Computed values

B4 O12 Sc3 Tl1 (R32)
functional: DFT-r2SCAN
distance to the next valence band: 0.14 eV

Al1 H5 Sr1 (Pbcm)
functional: DFT-r2SCAN
gap slope with pressure: 12.0 meV/GPa
computed gap slope with log volume: -0.53 eV
computed least direct gap slope with log volume: -1.39 eV
hydrostatic bulk modulus: 44.4 GPa

Ba8 Ga1 In2 (C2/m)
functional: DFT-r2SCAN
quadrupole coupling size (Ga): 10.1 MHz
highest NQR line (Ga): 5.07 MHz

Zn7Ga5 (C2/m)
functional: DFT-r2SCAN
colour CIELAB (L*): 94
colour CIELAB (a*): -1
colour CIELAB (b*): -2
colour CIELAB (C*): 2

Fe1 Ru5 Zr6 (Immm)
functional: DFT-r2SCAN
net magnetic moment: 0.0 μB/atom

B2 F1 La1 O4 (Pbca)
functional: DFT-r2SCAN
volume: 12 Å³/atom

Pt1 Rb1 Te3 U1 (Cmcm)
functional: r2SCAN+rVV10
band centre from the Fermi level (filled shells, U 5f): -0.65 eV
electrons per atom (filled shells, Te 5s): 1.7
band centre from the Fermi level (filled shells, Te 5s): -11.12 eV
electrons per atom (filled shells, Te 5p): 4.3
band centre from the Fermi level (filled shells, Te 5p): -2.71 eV

F6 Ru1 Sr1 (P-1)
functional: DFT-r2SCAN
magnetisation: 0.23 T

NiRhCuSb (F-43m)
functional: DFT-r2SCAN
volume: 14 Å³/atom

Cu1 Fe1 Pt2 (R-3m)
functional: DFT-r2SCAN
states at the Fermi level per eV per atom of its element (Fe 3d): 0.70
states at the Fermi level per eV per atom of its element (Pt 5d): 0.49
states at the Fermi level per eV per atom of its element (Cu 3d): 0.10

As4 Hf3 Zr1 (P3m1)
functional: DFT-r2SCAN
mean Bader basin volume (Hf): 14.2 Å³
mean Bader basin volume (Zr): 14.5 Å³
mean Bader basin volume (As): 25.6 Å³

C4 F2 Li1 N4 P1 (Pbcm)
functional: DFT-r2SCAN
electrons per atom (filled shells, C 2p): 2.6
band centre from the valence band top (filled shells, C 2p): -1.73 eV
electrons per atom (filled shells, P 3p): 1.9
band centre from the valence band top (filled shells, P 3p): -6.57 eV
electrons per atom (filled shells, N 2p): 3.5
band centre from the valence band top (filled shells, N 2p): -0.93 eV